We ran HSEsol on Ce₂Li₂O₂TeS in Imma and found that its theoretical band-gap energy is 2.2 eV.
We ran DFT (LDA) on Co12PdRu3 in P-6m2 and found that its average DOS within approximately ±0.4 eV of the Fermi level is 1.266 states/eV per atom, its spin polarization around the Fermi energy is -6.02 % and its largest local spin magnetic moment μ_spin is 1.537 μ_B.
When NbSn₃Se₇Te in P3m1 is calculated with HSE06+D3(BJ), the theoretical band-gap energy is 0.0 eV.
When CsGeO₆Br in P312 is calculated with MACE-MPA-0 (machine-learned potential), the c44 is 4.85 GPa, the ν (Hill average) is 0.345, the longitudinal wave speed cL in a polycrystal is 3.964 km s⁻¹, the speed of sound (shear waves, polycrystal) is 1.928 km s⁻¹ and the θD from the mean sound velocity is 251.7 K.
We ran HISS on TiCoNi₂Ge₂ in P4mm (in the TiPdNi₂Ge₂ lattice) and found that its average DOS within approximately ±0.2 eV of the Fermi level is 0.288 states/eV per atom, its spin polarization around the Fermi energy is -26.90 % and its largest local spin magnetic moment μ_spin is 2.457 μ_B.
We ran SevenNet-0 (machine-learned potential) on CaUSi₄ in Pmma (remark: not the ground state) and found that its V/N is 19 Å3/atom.
We ran DFT-r2SCAN on Ti₅Pt₃Ni₂Ge₅ in C2 (external pressure of 5 GPa) and found that its theoretical band-gap energy is 0.8 eV.
When Pd₂BiTe in P6̄m2 (+1.2% axial strain in the [11̄00] direction) is calculated with BLYP, the average DOS within approximately ±0.2 eV of the Fermi level is 0.509 states/eV per atom and the avg. Fermi velocity vF is 5.855 10⁵ m/s.
When CaNiSb₂ in P4/nmm is calculated with PBEsol+SOC, the average DOS within approximately ±0.2 eV of the Fermi level is 0.504 states/eV per atom.
We ran DFT-r2SCAN on Nb2PtLi3 in Pmm2 and found that its average DOS within approximately ±0.2 eV of the Fermi level is 0.543 states/eV per atom.
When ordered CuTe₀.₅S₀.₅ in Cmc2₁ (in the Ag₂TeS lattice) is calculated with DFT-PBEsol, the average nearest-neighbor distance ⟨dNN⟩ is 2.352 Å and the mean distance between the Cu site and its first-shell neighbors is 2.696 Å.
When Mg₃RuPd₂InGe₂ in Amm2 is calculated with rev-vdW-DF2 (remark: doubtful: it includes the strain energy of another functional's geometry), the ΔEf is -0.4 eV per atom.
We ran r2SCAN+rVV10 on MoRuGe in P6̄m2 and found that its theoretical band-gap energy is 0.0 eV.
When Ag₂O₃ (disilver trioxide) in Fdd2 (biaxially strained by +2% in the (100) plane) is calculated with evGW@r2SCAN, the theoretical lowest direct bandgap is 1.578 eV.
We ran Stillinger-Weber (force field) on CdHgSTe in P3m1 and found that its bulk elastic modulus is 48 GPa.
When Pd₂AlPb₃ in Fmm2 is calculated with DFT-r2SCAN, the θD from the mean sound velocity is 173.0 K.
We ran DFT-r2SCAN on Ba₃Pb₅O₈ in I4mm and found that its lattice parameter a is 8.573 Å, its unit cell dimension c is 8.781 Å, its density is 8.111 g/cc and its average nearest-neighbor distance ⟨dNN⟩ is 2.352 Å.
When HgN₂ in C2/m is calculated with r2SCAN+rVV10, the theoretical lowest direct bandgap is 1.580 eV.
When DyCu₂Ga₂ in I4/mmm (in the DyCu₂Si₂ lattice) is calculated with DFT-PBEsol (remark: doubtful: the run may have ended in a false, metastable or unconverged electronic or spin state), the average DOS within approximately ±0.2 eV of the Fermi level is 2.071 states/eV per atom and the spin polarization around the Fermi energy is -74.46 %.
We ran DFT-HSE06 on ordered Hg₀.₃₇₅Mg₀.₆₂₅S₀.₈₇₅Se₀.₁₂₅ in P3m1 and found that its conduction-band effective mass is 0.21 mₑ.
We ran DFT-r2SCAN on BaCoZn₃ in Pm3̄m and found that its V/N is 21 Å3/atom.
When CaFeIrGe₂ in C2 is calculated with DFT-r2SCAN, the net magnetic moment μ is 0.5 Bohr magnetons per atom.
We ran r2SCAN-L on Ca₂Rh₃Pt in R3̄m and found that its average DOS within approximately ±0.2 eV of the Fermi level is 0.803 states/eV per atom.
When WCo₄Rh₄ in Cm (biaxially strained by +2% in the (100) plane) is calculated with SevenNet-0 (machine-learned potential), the V/N is 13 Å3/atom.
When PbHgS2 in I-42d is calculated with PET-MAD-S 1.6 (machine-learned potential) (remark: without LO-TO splitting), the highest phonon wavenumber at q = 0 (without LO–TO splitting) is 267 cm⁻¹.
When CrFeAl in I4mm is calculated with DFT-PBEsol, the average DOS within approximately ±0.2 eV of the Fermi level is 0.794 states/eV per atom and the avg. Fermi velocity vF is 2.331 10⁵ m/s.
When Al₃B₂P₃As₂ in R3m is calculated with DFT-PBEsol, the V/N is 18 Å3/atom.
We ran LAK on TiAl2 in I41/amd and found that its average DOS within approximately ±0.4 eV of the Fermi level is 0.401 states/eV per atom.
When Zr₃Ti₂VCu₂ in C2 is calculated with PET-OMat-S (machine-learned potential), the V/N is 17 Å3/atom.
We ran vdW-DF-cx on ScMn₂ in Fd3̄m (remark: doubtful) and found that its net magnetic moment μ is 0.1 Bohr magnetons per atom.
When Pb₂CdTe₃ in I4/mmm is calculated with SevenNet-0 (machine-learned potential), the c44 is 1.97 GPa, the ν (Hill average) is 0.334, the longitudinal wave speed cL in a polycrystal is 2.399 km s⁻¹, the speed of sound (shear waves, polycrystal) is 1.197 km s⁻¹ and the θD from the mean sound velocity is 124.0 K.
We ran PET-OMat-S (machine-learned potential) on ZnSnP₂ (zinc tin phosphide) in Aem2 and found that its V/N is 23 Å3/atom.